Mg₃Ca in P6₃/mmc / DFT (PBEsol) / electrical resistivity at 300 K 13 μΩ·cm
Ir₂ZnGe in P4/mmm / r2SCAN meta-GGA / electrical resistivity at 300 K 13 μΩ·cm
CrB-type NiB / r2SCAN meta-GGA / electrical resistivity at 300 K 10 μΩ·cm [observed: resistivity 50 μΩ cm (298 K)]
CaYTiPt₂ in I4̄m2, keeping the CaScTiPt₂ lattice / DFT (PBEsol) / electrical resistivity at 300 K 62 μΩ·cm
CaYAuAg in F-43m / r2SCAN meta-GGA / electrical resistivity at 300 K 16 μΩ·cm